DFT results

compound; space group; system; theory; ionization energy [eV]
orthorhombic cesium tetrafluoroantimonate(III); Pbam; (201) face, top layer a half-occupied layer of F, then F, from the bulk band edges; r²SCAN; 6.83